First-principles data

* rhombohedral TiTa2MoO6 (R3, no. 146): PBEsol total magnetic moment per atom 0.18 Bohr magnetons per atom
* CCl3F3Ge (C2/m), on the lattice of CCl3F3Si: HSE06+D3(BJ) computed smallest valence-to-conduction band gap at the same k-point 6.244 eV